DFT results

AlVO4 (No. 35) was studied in r2SCAN+U, at 0 K, by one route, where its spontaneous polarization Ps equals 73.8 μC/cm². TiNb6V4O14 (C2/c) (gap: HSE06, wavelength: 589, thickness: 500) was studied in r2SCAN+U, where its theoretical EP at the smallest direct gap equals 0.75 eV. Within DFT (r2SCAN), Ba2TaNb4O9 (No. 123) is found to have a transport spin polarization (negative if minority spins dominate) of 0.00 %, a minimum plasma frequency over all directions of 0.87 eV, a maximum directional plasma frequency ωp,max of 3.69 eV, a bulk resistivity times mean free path, ρ0λ of 31.5 10⁻¹⁶ Ω m², a best-axis ρλ product of 21.7 10⁻¹⁶ Ω m² and a ρλ along the worst axis of 325.9 10⁻¹⁶ Ω m². Within r2SCAN+rVV10, a (110) slab of ZnGeAs2 (No. 112) is found to have a surface energy of 0.8 J/m2. Within DFT (r2SCAN), Rb3K3BaHfNb6O21 (No. 1) is found to have a modulus of elasticity in shear of 55 GPa and a Young modulus of 144 GPa. Within hybrid DFT (HSE06), SrCuBSe3 (No. 176) is found to have an enthalpy of formation of -0.9 eV per atom. Within r2SCAN, for the best-conducting or the mean polarisation, Cu13Al2SnS16 (No. 25) is found to have a first plasmon energy Ep (best-conducting or mean polarisation) of 1.96 eV. ErBiV2W2O12 (No. 4) was studied in r2SCAN+U, where its bulk modulus equals 164 GPa.